First-principles data

AM05 predicts that Au4Ga3Bi3 (P3m1) has a formation energy of 0.0 eV per atom.

SCAN+rVV10 gives Mo3Ag (Pm-3n) (remark: doubtful: it includes the strain energy of another functional's geometry) a formation energy of 0.4 eV per atom.

r2SCAN+rVV10 gives AlBN2 (Aem2) a formation energy of -1.2 eV per atom.

MACE-MPA-0 (machine-learned potential) predicts that MnCoNi2 (Pmmm) has a formation energy of 0.0 eV per atom.

PET-OMat-S (machine-learned potential) predicts that beta-MoB2 (R-3m) has a formation energy of -0.4 eV per atom. Experiment gives MoB2 (hexagonal, P6/mmm) a formation enthalpy of -96.2 kJ/mol (298 K).

optB86b-vdW gives Ta3Nb2W3 (Immm) (remark: doubtful: it includes the strain energy of another functional's geometry) a formation energy of -0.1 eV per atom.

GGA-PBEsol predicts that PdRu7Ge4 (P-3m1) has a formation energy of -0.1 eV per atom.

LDA predicts that C6H4BCl3N2Te (C2/m) (remark: doubtful: it includes the strain energy of another functional's geometry) has a formation energy of -0.3 eV per atom.

GGA-PBEsol predicts that MnNi5 (Cmmm) has a formation energy of -0.1 eV per atom.

r²SCAN gives HfRhGa (Pnma) (remark: doubtful: it includes the strain energy of another functional's geometry) a formation energy of -0.8 eV per atom.

PET-OMat-S (machine-learned potential) gives MgLaNi2Bi2 (P-3m1) a formation energy of -0.4 eV per atom.

r2SCAN+rVV10 gives Sb2AgTe4 (P3m1) a formation energy of 0.1 eV per atom.

PET-OMat-S (machine-learned potential) gives In4AlP2Sb3 (C2) a formation energy of 0.1 eV per atom.

GGA-PBEsol gives Pb2CdZnSe4 (P3m1) a formation energy of -0.4 eV per atom.

PBEsol+D3(BJ) predicts that In2B2PAsSb2 (Amm2) (remark: doubtful: it includes the strain energy of another functional's geometry) has a formation energy of 0.3 eV per atom.

GGA-PBEsol predicts that Fe5Mn3 (I4/mmm) has a formation energy of 0.1 eV per atom.

rVV10 predicts that PoSe2 (C2/m) has a formation energy of -0.1 eV per atom.

MACE-MPA-0 (machine-learned potential) gives Pt5Sn2 (P4/mmm) a formation energy of -0.3 eV per atom.

PET-OMAD-S (machine-learned potential) gives LuMoN2 (R-3m) a formation energy of -1.1 eV per atom.

HSE06 gives TaCo4Al5 (P4/mmm) a formation energy of -0.4 eV per atom.

SevenNet-l3i5 (machine-learned potential) predicts that Co4Cu3Ni (Immm) has a formation energy of 0.1 eV per atom.

r²SCAN gives SrHfSe3 (I4/mcm) a formation energy of -1.8 eV per atom.

GGA-PBEsol predicts that Mg3HgSe2Te2 (Amm2) has a formation energy of -0.8 eV per atom.

PET-OMat-S (machine-learned potential) predicts that Mn3Co4Ga (P4/mmm) has a formation energy of -0.1 eV per atom.

HSE06 gives TaCo2Al3 (P4/mmm) (remark: doubtful: it includes the strain energy of another functional's geometry) a formation energy of -0.4 eV per atom.

GGA-PBEsol gives KVS2 (R3m) a formation energy of -1.0 eV per atom.

r²SCAN gives Ag2CdGeS3Se (Cm) a formation energy of -0.4 eV per atom.

rVV10 predicts that Si6H12N3OP (R3m) has a formation energy of -0.3 eV per atom.

HSE06 gives Cu2ZnPbS2Se2 (Fmm2) a formation energy of -0.4 eV per atom.

HSE06 gives RhIn2 (Pnma) a formation energy of -0.5 eV per atom.

HSE06 gives Ti2PtSiGe (Immm) (remark: doubtful: it includes the strain energy of another functional's geometry) a formation energy of -0.9 eV per atom.

RPA@PBEsol gives Fe3AlGe2 (P6/mmm) (spins ferromagnetic) (remark: doubtful: it includes the strain energy of another functional's geometry) a formation energy of -0.1 eV per atom.